tetragonal PtMn (No. 123); r²SCAN+rVV10; magnetic moment 0.00 μ_B/atom
tetragonal MnCuScGe2 (No. 119); HSE06; magnetic moment 0.75 μ_B/atom
trigonal Ga2Ni3Mn (No. 164), +1.5% biaxial strain in the (0001) plane, other dimensions held; LDA; magnetic moment 0.66 μ_B/atom
L12 Fe3Pt (Pm-3m), -1.2% biaxial strain in the (110) plane; PBEsol; magnetic moment 1.97 μ_B/atom; vs measured: unstrained Fe3Pt (Cu3Au (L1_2) type, ordered, Pm-3m): saturation moment per atom = 2.2 μB (extrapolated to 0 K, magnetization)
orthorhombic Cu7Co (No. 69); HSE06; magnetic moment 0.00 μ_B/atom
trigonal MoVSe3Te (No. 156); rVV10; magnetic moment 0.15 μ_B/atom
tetragonal Ru2CrV (No. 123); BLYP; magnetic moment 0.70 μ_B/atom
Fe2Co3Sn (P-3m1); HSE06; magnetic moment 1.83 μ_B/atom
MnRh2Ga (Fm-3m); LDA+SOC; magnetic moment 1.02 μ_B/atom
monoclinic NiSrBa2O4 (No. 15); SOGGA; magnetic moment 0.25 μ_B/atom
CaRuPb2O6 (R-3); BLYP; magnetic moment 0.18 μ_B/atom
trigonal Mn2HgCd3Te6 (No. 156); WC (remark: not the ground state); magnetic moment 0.83 μ_B/atom
tetragonal AlTiRu (No. 107), +4.5% shear strain between [110] and [001]; vdW-DF2; magnetic moment 0.10 μ_B/atom
cubic AlCoMn2 (No. 216); WC; magnetic moment 1.86 μ_B/atom; vs measured: saturation moment per atom = 0.5 μB (inverse Heusler)
MgMn2P2 (P-3m1); HSE06; magnetic moment 2.00 μ_B/atom
tetragonal RhAu2Fe (No. 119), at 4 GPa; vdW-DF2; magnetic moment 1.00 μ_B/atom
rhombohedral WV6O12 (No. 148); PBEsol; magnetic moment 0.63 μ_B/atom
β-ErH2 (Fm-3m), +1% biaxial strain in the (110) plane; PBEsol; magnetic moment 0.81 μ_B/atom
orthorhombic CoFeMn2Y2Ge4 (No. 21); MVS; magnetic moment 1.16 μ_B/atom
MgMnP (P4/nmm); SOGGA; magnetic moment 0.54 μ_B/atom
MoRhNi (P63/mmc); LDA+SOC; magnetic moment 0.00 μ_B/atom
Fe2SnGe (Fm-3m), on the lattice of Fe2AlGe; PBEsol+SOC; magnetic moment 0.00 μ_B/atom
hexagonal TiN (No. 187); PBEsol (remark: doubtful); magnetic moment 0.21 μ_B/atom
triclinic Hg2CuAs2O8 (No. 2); PBEsol; magnetic moment 0.08 μ_B/atom
trigonal VTe2 (No. 164); r²SCAN+SOC; magnetic moment 0.45 μ_B/atom
gamma′-Co3Ti, -0.75% biaxial strain in the (001) plane; rSCAN (remark: doubtful); magnetic moment 0.69 μ_B/atom
V3HfCN3 (I4mm), on the lattice of Ti3HfCN3; r²SCAN+D3(BJ); magnetic moment 0.51 μ_B/atom
orthorhombic Ni2Co2Fe3Mn (No. 21); PBEsol (remark: doubtful); magnetic moment 0.88 μ_B/atom
cubic CrO2 (No. 205); TM; magnetic moment 0.67 μ_B/atom; vs measured: CrO2 (rutile, P42/mnm): saturation moment per atom = 0.667 μB
YTiPdCu (F-43m); optB88-vdW; magnetic moment 0.24 μ_B/atom
tetragonal Au2Pt4MnMgN2 (No. 139), on the lattice of MgMnNi4Au2N2; HISS; magnetic moment 0.39 μ_B/atom
tetragonal CoIr5 (No. 123); r2SCAN; magnetic moment 0.33 μ_B/atom